Calculations on antipolar orthorhombic (Pbca) ZrO2 doped with 6.25 cat.% Ba, charge-compensated by oxygen vacancies on 3.12% of the O sites (Zr30Ba2O62 SQS supercell, one configuration, matched to the polar phase's (001) plane at -2% biaxial strain, own lowest-energy orientation) with r2SCAN+rVV10 yield a Q_Bader(Ba), mean of 1.54 e, a Q_Bader(Zr), mean of 2.67 e and a Q_Bader(O), mean of -1.34 e.